Simulation summary

With DFT-HSE06, we obtain for C on Si's site next to a vacancy of Ge in zinc-blende SiGe (space group F-43m) (an ordered alloy, net spin 1 μB at charge -1 and 0 μB at charge -2) (remark: the same atoms are lower as another defect; from an extrapolated curve; such barriers missed their lab check, and real ones can be far lower) a height of the crossing point above the initial-state minimum in the configuration coordinate diagram, hole capture at q = -2 of 0.65 eV.

With DD-r²SCAN, we obtain for substitutional Mg on the Ti site in anatase TiO$_{2}$ (space group I4$_{1}$/amd) (net spin 1 μB at charge -1 and 0 μB at charge -2) (remark: one charge is never the lowest (negative U); the host also self-traps holes; from an extrapolated curve; such barriers missed their lab check, and real ones can be far lower) a height of the crossing point above the initial-state minimum in the configuration coordinate diagram, hole capture at q = -2 of 0.01 eV and a ΔE$_{b}$ for h⁺ capture (Marcus), initial charge state -2 of 0.02 eV.

Calculations on an interstitial Ni atom in α-Al$_{2}$O$_{3}$ (space group R$\bar{3}$c) (net spin 1 μB at charge -1 and 0 μB at charge -2) with DD-r²SCAN (remark: one charge is never the lowest (negative U); one vibration describes it poorly; the carrier changes its orbital on the way; such barriers missed their lab check, and real ones can be far lower) yield a classical thermal barrier for electron capture from the 1D configuration-coordinate model, starting charge state -1 of 0.01 eV and an E$_{b}$ (Marcus), electron capture, q = -1 of 0.00 eV.

Calculations on N on O's site in HfO2 (space group Pca21) (on the O site with 4 Hf neighbours at a mean 2.18 Å, net spin 1 μB at charge 0 and 0 μB at charge -1, in a metastable form at charge 0) with DFT-r2SCAN (remark: such barriers missed their lab check, and real ones can be far lower) yield a classical thermal barrier for electron capture from the 1D configuration-coordinate model, starting charge state 0 of 1.65 eV, an E$_{b}$ (Marcus), electron capture, q = 0 of 2.05 eV, a height of the crossing point above the initial-state minimum in the configuration coordinate diagram, hole capture at q = -1 of 0.00 eV and a ΔE$_{b}$ for h⁺ capture (Marcus), initial charge state -1 of 0.00 eV.

Calculations on substitutional S on the O site in β-Ga$_{2}$O$_{3}$ (space group C2/m) (on the O site with 3 Ga neighbours at a mean 1.91 Å, net spin 0 μB at charge +2 and 1 μB at charge +1) with DD-r²SCAN (remark: a lower electronic state was found; one charge is never the lowest (negative U); one vibration describes it poorly; the host also self-traps holes; such barriers missed their lab check, and real ones can be far lower) yield a height of the crossing point above the initial-state minimum in the configuration coordinate diagram, hole capture at q = +1 of 0.12 eV.

With DFT-HSE06, we obtain for a Zn-on-Ga antisite defect neighboring the Ga vacancy in Ga1 In1 O4 Zn1 (space group P2/m) (with its cations ordered, net spin 0 μB at charge -2 and 1 μB at charge -3, in a metastable form at charge -2) (remark: one charge is never the lowest (negative U); may be a broken-symmetry spin state; the pair isn't bound at some charges; the carrier's state changes on the way, so the curve is extrapolated; the carrier changes its orbital on the way; from an extrapolated curve; such barriers missed their lab check, and real ones can be far lower) a classical thermal barrier for electron capture from the 1D configuration-coordinate model, starting charge state -2 of 0.02 eV.

Calculations on a native C interstitial neighboring an interstitial O atom in 4H-SiC (net spin 0 μB at charge 0 and 1 μB at charge -1, in a metastable form at charge 0) with DFT-r2SCAN (remark: such barriers missed their lab check, and real ones can be far lower) yield a classical thermal barrier for electron capture from the 1D configuration-coordinate model, starting charge state 0 of 0.28 eV, an E$_{b}$ (Marcus), electron capture, q = 0 of 0.27 eV, a height of the crossing point above the initial-state minimum in the configuration coordinate diagram, hole capture at q = -1 of 0.77 eV and a ΔE$_{b}$ for h⁺ capture (Marcus), initial charge state -1 of 0.62 eV.

Calculations on Mn on Al's site in wurtzite AlN (space group P63mc) (net spin 3 μB at charge +1 and 4 μB at charge 0) with DFT-HSE06 (remark: from an extrapolated curve; such barriers missed their lab check, and real ones can be far lower) yield a height of the crossing point above the initial-state minimum in the configuration coordinate diagram, hole capture at q = 0 of 0.14 eV.